Calculated properties

r2SCAN meta-GGA gives SiAsS (Pnma) a mass density of 3.24 g/cm^3, an energy relative to competing phases of 99 meV/atom and a cohesive energy of 3.84 eV/atom.
HSE06 hybrid DFT gives Cu10Mn3S8 (Cc) a calculated Eg of 1.93 eV.
r2SCAN meta-GGA gives ScTi3Mo3 (R-3) an atomic volume of 16.7 Å³/atom.
HSEsol gives Cr4Ti5GeO18 (P1) a ΔHf of -2.80 eV/atom.
r2SCAN meta-GGA gives Fe3CoNi4 (P4/mmm) a magnetic moment of 1.65 Bohr magnetons per atom.
r2SCAN meta-GGA gives LiCuAl7O14H5 (R3m) a magnetic moment of 0.00 Bohr magnetons per atom.
HSE06 hybrid DFT gives RbBa4Zr4N8F (P4/nmm) a calculated smallest direct band-gap energy Eg,dir of 0.48 eV.
r2SCAN meta-GGA gives CaNb2O6 (calcium metaniobate) (Pnma) a mass density of 4.78 g/cm^3, an energy relative to competing phases of -31 meV/atom and a cohesive energy of 6.66 eV/atom. As measured, CaNb2O6 (Pbcn) has a density of 4.72 g/cm³.